* Y6SnSe3S2 (C2/m, no. 12): HSE06 bandgap calculated with spin–orbit coupling (SOC) 0.00 eV
* FeCoPd4 (P4/mmm, no. 123): r²SCAN saturation magnetisation μ_0M_s 0.92 T, spin polarization ratio at the Fermi level -61 %